Computed values

crystal  space group  system  functional  remark  result
ordered Ba0.5Sr0.5TiO3  Pmm2, #25  uniaxial strain ε = +2.4% along [001]  DFT (r2SCAN)  doubtful  orientationally averaged effective hole mass (harmonic average) 1.250 m0
YCo5  P6/mmm  -1% biaxial strain in the (0001) plane  SevenNet-l3i5 (machine-learned potential)  -  strain energy per atom 1.810 meV per atom; average in-plane stress (tensile positive) -2.130 GPa